{"formula": "electron-impact dissociative attachment of SO2Cl gas forming SO2 and Cl⁻", "xc": "r2SCAN-D4//ωB97X-D3(BJ)", "remark": "not checked against measurements", "thermochemical threshold energy at 0 K [eV]": -2.69}
{"formula": "e + FeBr(CO)3 → CO + FeBr(CO)2+ + 2e (dissociative ionization, gas phase)", "xc": "ωB97M-V//ωB97X-D3(BJ)", "remark": "not checked against measurements; far from the other functionals; a ground state's spin is unsure", "thermochemical threshold energy at 0 K [eV]": 8.26}
{"formula": "dissociative electron ionisation of an isolated InH2I molecule giving neutral InHI, H⁺ and 2 outgoing electrons", "xc": "PBE0-D3(BJ)//ωB97X-D3(BJ)", "remark": "not checked against measurements", "thermochemical threshold energy at 0 K [eV]": 16.38}
{"formula": "gas-phase dissociative electron attachment e⁻ + InCl(NMe2) → InCl + NMe2⁻", "xc": "B2GP-PLYP-D3(BJ)//ωB97X-D3(BJ)", "remark": "not checked against measurements", "thermochemical threshold energy at 0 K [eV]": 0.07}
{"formula": "the gas-phase dissociative ionization e⁻ + Mn(CO) → Mn⁺ + CO + 2 e⁻", "xc": "CCSD(T)//ωB97X-D3(BJ)", "remark": "not checked against measurements", "thermochemical threshold energy at 0 K [eV]": 7.41}
{"formula": "gas-phase ion-pair formation e⁻ + GaMeI → GaI⁺ + CH3⁻ + e⁻", "xc": "CCSD(T)//ωB97X-D3(BJ)", "remark": "not checked against measurements", "thermochemical threshold energy at 0 K [eV]": 9.94}
{"formula": "SiH3⁺ + Rh(CO) + 2e⁻ fragmentation channel of gas-phase Rh(SiH3)(CO) under electron impact", "xc": "PBE0-D3(BJ)//ωB97X-D3(BJ)", "remark": "not checked against measurements", "thermochemical threshold energy at 0 K [eV]": 11.04}
{"formula": "gas-phase ion-pair formation e⁻ + Ta(NtBu)(NH2) → Ta(NH2)⁻ + NtBu⁺ (rearranged) + e⁻", "xc": "ωB97M-V//ωB97X-D3(BJ)", "remark": "not checked against measurements", "thermochemical threshold energy at 0 K [eV]": 11.57}
{"formula": "the gas-phase dissociative ionization e⁻ + SiPh(OMe)2 → SiPh(OMe)⁺ + OCH3 + 2 e⁻", "xc": "B2GP-PLYP-D3(BJ)//ωB97X-D3(BJ)", "remark": "not checked against measurements", "thermochemical threshold energy at 0 K [eV]": 10.84}
{"formula": "PF3⁻ + IrH(PF3)2 fragmentation channel in DEA to gaseous IrH(PF3)3", "xc": "PBE0-D3(BJ)//ωB97X-D3(BJ)", "remark": "not checked against measurements", "thermochemical threshold energy at 0 K [eV]": 2.47}
{"formula": "gas-phase dissociative ionization e⁻ + Si(OH)(OEt)3 → Si(OH)(OEt)2 + OEt⁺ (rearranged) + 2 e⁻", "xc": "PBE0-D3(BJ)//ωB97X-D3(BJ)", "remark": "not checked against measurements", "thermochemical threshold energy at 0 K [eV]": 11.41}
{"formula": "the gas-phase ion-pair formation e⁻ + MoH3 → MoH2⁺ (rearranged) + H⁻ + e⁻", "xc": "CCSD(T)//ωB97X-D3(BJ)", "remark": "not checked against measurements", "thermochemical threshold energy at 0 K [eV]": 8.71}